Simulation summary

At the r2SCAN+rVV10//rev-vdW-DF2 level, the reaction CH3C(C)CHC(C)CH2* + O* → CH3C(C)CHC(C)CH* + OH* on the Ru(0001) surface (remark: the same calculation in rev-vdW-DF2 missed its lab check) shows a ΔE‡ from the separately adsorbed reactants of 1.90 eV.

At the PBEsol level, wz-Al0.75Sc0.25N with a cation-site Gd concentration of 4.17% (fully relaxed Al34Sc12Gd2N48 supercell, one special quasi-random structure) (remark: not checked against measurements) shows a lattice constant a of 3.256 Å and a unit-cell parameter c of 5.023 Å.

According to PBEsol, the band of the wag of SbH2 bonded to Ge (one mode per cell) at the reacting site after the step SbH3(g) → SbH2* + H* (at the two atoms of one dimer (bare Ge and bare Ge)) on Si(001)-(2×1) surface terminated with hydrogen except at the reaction site (in-plane cell area of 2.4 nm²) (remark: not checked against measurements; the product may have lower forms; rough, from few k-points) has an in-plane IR intensity per cell (x + y) of 49 km/mol.

According to RPBE//r2SCAN+rVV10, the reaction Ga(CH3)3(g) → Ga(CH3)2* + CH3* (dissociative adsorption; Ga(CH3)2 goes to the Ge atom and CH3 to the Si atom) at neighbouring atoms of two dimers in one row (bare Si and bare Ge) on H-terminated Si(001)-(2×1) except at the reaction site (A = 2.36 nm² per surface cell) (remark: not checked against measurements) has an adsorption energy before reaction, E(adsorbed) − E(separated) of -0.03 eV and a reaction energy ΔE, separated reactants → product of -2.05 eV.